In8Ga24BiP31 in R3m was studied in HSEsol, where its E$_{form}$ equals -0.41 eV per atom. Within r2SCAN+rVV10, Na$_6$Bi$_2$O in C2/m is found to have an E$_{form}$ of -0.74 eV per atom. NbAs in I4$_1$md was studied in r²SCAN, where its E$_{form}$ equals -0.79 eV per atom. Within r²SCAN, SrB2O3F2 in P31m is found to have an E$_{form}$ of -3.19 eV per atom.